compound & case & method & remark & switching barrier [meV per 10-atom cell] \\
\hline
monolayer CuInP₂S₆ in the CuInP₂S₆-type structure & coherent single-domain switching under -4% biaxial strain, lattice vectors fixed & HSE06 on r2SCAN+rVV10 geometries & not checked against measurements; not at this method's own saddle & 70.26 \\